{"formula": "Si2H6(a) → SiH3SiH2(a) + H(a) on the Ru(0001) surface with a preadsorbed chlorine density of 5.9 atoms/nm²", "case": "1.02 nm² cell", "xc": "harmonic transition-state theory on RPBE//rev-vdW-DF2", "remark": "an adsorbate has partly split", "log10 of the backward rate constant in s⁻¹ (300 °C, per site at unit coverages)": 8.0}